{"compound": "tetragonal TiAl (titanium aluminide)", "space_group": "P4/mmm", "system": "L1_0 structure, uniaxial compression along [110], other stresses relaxed", "method": "RPBE", "true compressive stress (at 0.8% compressive strain) [GPa]": 1.22, "true compressive stress (at 2% compressive strain) [GPa]": 3.19, "true compressive stress (at 4% compressive strain) [GPa]": 6.95, "true compressive stress (at 6% compressive strain) [GPa]": 11.3, "true compressive stress (at 8% compressive strain) [GPa]": 16.1, "true compressive stress (at 10% compressive strain) [GPa]": 21.4}
{"compound": "BAs", "space_group": "F-43m", "system": "in compression along [100], other stresses relaxed", "method": "GGA-PBEsol", "true compressive stress (at 0.8% compressive strain) [GPa]": 1.98, "true compressive stress (at 2% compressive strain) [GPa]": 4.94, "true compressive stress (at 4% compressive strain) [GPa]": 9.71, "true compressive stress (at 6% compressive strain) [GPa]": 14.3, "true compressive stress (at 8% compressive strain) [GPa]": 18.2, "true compressive stress (at 10% compressive strain) [GPa]": 21.3}